First-principles data

We ran r2SCAN on an O vacancy near the interface of SiO2 on relaxed Si0.25Ge0.75(001) (0.1 Å into the Si0.25Ge0.75 from interface 1, total charge +1, reaction: Si-H-Si → Si-Si + H on a nearby anion) (remark: one path at one site in one model; the products have a lower arrangement; not checked against measurements) and found that its reverse barrier is 1.08 eV and its reaction energy (final less initial state) is 0.83 eV.
When the N_Ge–C_Ge pair in Ge (germanium) (at the measured lattice, charge 0, spin 1/2, about C3v symmetry, nucleus: N with 3 Ge at 1.94 to 1.95 Å, part of the defect, 3.61 Å from the atom with the most spin) is calculated with r2SCAN on HSE06 geometries (remark: in a test radical the isotropic part was over 25% off the all-electron value), the isotropic ¹⁴N hyperfine coupling a is 5.09 MHz and the axial ¹⁴N hyperfine coupling b (A∥ = a + 2b) is 0.34 MHz.
When wurtzite AlN with Zn on 16.7% of the cation sites and Si on 16.7% of the cation sites ((0001) film at 0% biaxial strain, one quasi-random Al32Zn8Si8N48 cell, uniform polarization reversal through the layered hexagonal structure) is calculated with PBEsol (remark: not checked against measurements), the switching barrier is 470.0 meV per formula unit, the energy of the reversed state relative to the start, with the dopants left in place is 0.2 meV per formula unit and the spontaneous polarization (half the charge switched along c) is 137.4 μC/cm².
We ran HSE06 on a near-interface hydrogen interstitial in a-Al2O3/bixbyite-In2O3(001) (2.3 Å from interface 1 on the bixbyite In2O3 side, q = +1: bonded to 1 O, q = -1: bonded to 2 In) (remark: one site in one model; one charge is only metastable; its depth differs with its charge; this method missed its lab check) and found that its transition level above valence band of bixbyite In2O3 (+1/-1) is 3.49 eV, its transition level below conduction band of bixbyite In2O3 (+1/-1) is -0.89 eV, its transition level above valence band of amorphous Al2O3 (+1/-1) is 3.64 eV and its transition level below conduction band of amorphous Al2O3 (+1/-1) is 1.80 eV.
When Cr_Cd in CdTe (cadmium telluride) (spin magnetic moments of 4 and 5 μB in charge states 0 and -1, respectively) is calculated with DD-r2SCAN, the mass-weighted displacement ΔQ between the charge states (0/-1) is 4.73 amu^½ Å and the largest displacement of an atom between the charge states (0/-1) is 0.13 Å.
When the Ti_Zr–Sc_Zr pair in monoclinic zirconia (space group P21/c, #14) (charge 0, spin 1/2, about C1 symmetry, nucleus: Zr with 7 O at 2.06 to 2.26 Å, 2.26 Å from the atom with the most spin) is calculated with HSE06 (remark: a lower, rearranged state exists; the isotropic part is numerically unsure by about 3 MHz; the isotropic part lacks core polarization), the principal ⁹¹Zr hyperfine value (smallest in size) is 8.72 MHz, the principal ⁹¹Zr hyperfine value (middle in size) is 9.42 MHz and the principal ⁹¹Zr hyperfine value (largest in size) is 10.4 MHz.
When the Ta_Hf–Sc_Hf pair in HfZrO4 (HZO) (space group Pc, #7) (ordered phase of the alloy, minimum-energy defect configuration at each q) is calculated with r2SCAN (remark: the supercell may bias an open shell's anisotropy; not checked against measurements), the slope of the formation energy with tensile biaxial strain in the (001) plane (charge -1, Fermi level at the valence band top) is 33 meV/% and the slope of the formation energy with tensile strain under uniaxial stress along [100] (charge -1, Fermi level at the valence band top) is 38 meV/%.
We ran DD-r2SCAN on the Na_Mg–Na_Mg pair in MgO (magnesium oxide) (ground-state configuration in each charge state) (remark: the pair may not be bound; not checked against measurements) and found that its transition level above valence band (-1/-2) is 2.06 eV, its pressure coefficient of the transition level's height above the valence band (-1/-2) is 7 meV/GPa and its pressure coefficient of the transition level's depth below the conduction band (-1/-2) is 58 meV/GPa.
When the recoil ejection of SiCl3 from the surface of bare p(2×2) buckled-dimer (100) surface of silicon modified by adding 13.5 chlorine atoms per square nanometer (single 3.445 eV recoil event, entire SiCl3 fragment knocked perpendicularly away from the surface, initially held by 1 Si–Si bond with its Si atom 1.88 Å lower than the highest atom, lateral cell area 1.18 nm², 0 K) is calculated with r2SCAN molecular dynamics (remark: may be off, as the trajectory didn't conserve energy well), the gain in potential energy (at 532.43 fs) is 2.74 eV, the gain in potential energy (at 774.89 fs) is 2.43 eV and the gain in potential energy (at 890.15 fs) is 2.39 eV.
When an O vacancy holding two H in amorphous Ga-Zn oxide (Ga:Zn = 1:5) is calculated with HSE06 (relaxed in HSE06) (remark: a learned potential made the glass; not checked against measurements), the standard deviation over sites of the reaction energy per H of filling the vacancy from H2 gas (charge 0 when empty and 0 when filled, Fermi level at the conduction band minimum) is 0.24 eV and the standard deviation over sites of the reaction energy per H of filling the vacancy from H2 gas (charge +2 when empty and 0 when filled, Fermi level at the conduction band minimum) is 0.35 eV.
When mode I cleavage on (10-11) in TaN (tantalum nitride) (space group P-62m, #189) (ε-phase structure, cleavage plane in a 0.53 Å gap between atomic layers, both cleaved faces ending in N) is calculated with r2SCAN (remark: r2SCAN probably overstates the clean faces' magnetism), the traction (at a rigid opening of 0.15 Å) is 30.9 GPa, the traction (at a rigid opening of 0.3 Å) is 45.3 GPa, the traction (at a rigid opening of 0.45 Å) is 49.3 GPa, the traction (at a rigid opening of 0.6 Å) is 47.3 GPa, the traction (at a rigid opening of 0.8 Å) is 40.2 GPa and the traction (at a rigid opening of 1.05 Å) is 29.3 GPa.
We ran HSE06 on Ru_Sb in orthorhombic antimony selenide (Wyckoff position 4c, coordinated by 5 Se at an average distance of 2.84 Å) (remark: this charge state isn't settled) and found that its distance from the Ru atom to its nearest neighbour, Se (charge -1) is 2.38 Å, its displacement of the Ru atom from the lattice site (charge -1) is 0.26 Å, its distance from the Ru atom to its nearest neighbour, Se (charge -2) is 2.44 Å and its displacement of the Ru atom from the lattice site (charge -2) is 0.38 Å.
We ran r2SCAN+rVV10 on the removal of one surface atom as InCl3(g) on bare InP(110) following chlorine adsorption, 5.4 × 10¹⁴ cm⁻² Cl added (1.47 nm^2 surface supercell) (remark: not checked against measurements; a rebuilt layer, which a real surface needn't reach; an upper bound) and found that its removal energy (at the easiest site found, with any ligands taken from the surface) is 4.10 eV.
When the Cd_Ga–Ca_Ga pair in GaN (gallium nitride) (ground-state configuration in each charge state) is calculated with HSEsol (remark: the spin is unsure; not checked against measurements), the lowest principal value of the elastic dipole (positive if it expands the crystal) (charge 0) is 18.7 eV, the middle principal value of the elastic dipole (positive if it expands the crystal) (charge 0) is 27.4 eV and the highest principal value of the elastic dipole (positive if it expands the crystal) (charge 0) is 27.9 eV.
When the etch step H2O2(g) → H2O (near the surface, with no covalent bond to it) + O (on a further C and a further H), with the surface's C-H parted (the first reaction of H2O2 near the C-C dimer bond of (*C)2(*CH)CH) on diamond(100)-(2×1):H, one H on each dimer atom (1.01 nm^2 surface supercell) is calculated with rev-vdW-DF2//r2SCAN+rVV10 (remark: not checked against measurements), the adsorption energy before reaction (negative if bound) is -0.15 eV and the reaction energy (from the separated reactants to the product) is -2.97 eV.
We ran r2SCAN+rVV10 on a zero-bias junction of w-Al0.67Sc0.33N(0001) with Ti-terminated TiN(111) on both sides (8 cation planes thick, ordered alloy with zigzag chains of the rarer cation, rock-salt TiN strained to fit the film, abrupt single-domain model, with Hf in place of all the outermost cations at its top interface, polarized toward the top interface, planes counted from the interface that the polarization points away from) (remark: not checked against measurements; the electrode is strained by up to 5.6%) and found that its mean cation Bader charge in cation plane 1 is 2.14 e, its mean cation Bader charge in cation plane 2 is 2.23 e, its mean cation Bader charge in cation plane 3 is 2.23 e, its mean cation Bader charge in cation plane 4 is 2.23 e, its mean cation Bader charge in cation plane 5 is 2.23 e and its mean cation Bader charge in cation plane 6 is 2.22 e.